monoclinic FeCu₄Se₃S [Cm, no. 8]
functional: MACE-MPA-0 (machine-learned potential)
bulk modulus: 55 GPa

K3CrO8 [I-42m], neutral Li interstitial, 24-atom cell
functional: OFR2
net spin moment of the cell: 3 μB
largest spin moment on one atom: 1.932 μB

tetragonal Y₂Sc₄InGaC₂ [I4/mmm, no. 139]
functional: PET-OMAD-S (machine-learned potential)
transverse speed of sound in a polycrystal: 3.968 km/s
elastic Debye temperature: 483.4 K

chalcopyrite ZnSnP2 [I-42d], S substituting for P, 1 in 16
functional: r²SCAN
substitution energy: 0.3 eV

Nb3AlC [Cmcm], neutral Al-on-Nb antisite (15-fold site), 30-atom cell
functional: PBEsol
density of states within about 0.4 eV of the Fermi level: 0.477 states/eV per atom

PdNi₄, slab model of the (110) surface, ~8 Å slab cut parallel to {210} of the cubic parent structure, with Co occupying the outermost Ni sites
functional: HSE06
work function: 4.1 eV

hexagonal Ta₂CN [P-6m2, no. 187], tantalum-site titanium (site 1 of 4), 12.5% Ti substitution
functional: r²SCAN
lattice constant a: 2.991 Å
lattice constant c: 22.80 Å
mean distance from the doped site to its 6 nearest neighbours: 2.198 Å
change in volume per atom: -0.686 %

rhombohedral BiAlO₃, bismuth-site phosphorus, 1 out of 8
functional: HSE06
theoretical widest gap near the Fermi level: 3.862 eV
theoretical gap between filled and empty levels: 3.862 eV